First-principles data

Crystal & Symmetry & Case & Theory & Remark & Axial hyperfine parameter b of ⁹¹Zr (defined by A∥ = a + 2b) [MHz] \\
\hline
monoclinic ZrO₂ & P2₁/c, monoclinic & Va_O–La_Zr center, charge +2, spin 1/2, on the O site with 3 Zr at a mean 2.09 Å, about C1 symmetry, nucleus: Zr with 7 O at 2.07 to 2.22 Å, 4.37 Å from the atom with the most spin & DD-PBE0 on HSE06 geometries & the isotropic part lacks core polarization & -1.10 \\